First-principles data

Formula, Symmetry, System, Functional, Result
bixbyite indium(III) oxide, -, "Fe_In, charge +1, spin 2, on the In site with 6 O at a mean 2.19 Å, about C2 symmetry, nucleus: In with 6 O at 2.16 to 2.32 Å, 3.81 Å from the atom with the most spin, mean of 2 alike", HSE06 hybrid DFT, NQCC of ¹¹⁵In 187 MHz; asymmetry of the EFG tensor 0.47; net spin within the atom's Voronoi cell 0.003 electrons; PAW-sphere s spin population of the atom 0.002 electrons; site-projected net spin of p character (PAW sphere) 0.002 electrons
InGaZnO4, P2/m, "Ga on Zn's site next to N on O's site, Ga and Zn ordered in rows, charge +1, spin 1/2, on the O site with 2 Ga and 2 Zn at a mean 2.03 Å, about Cs symmetry, nucleus: In with 6 O at 2.14 to 2.22 Å, 3.22 Å from the atom with the most spin", r2SCAN on HSE06 geometries, NQCC of ¹¹⁵In 130 MHz; net spin within the atom's Voronoi cell -0.002 electrons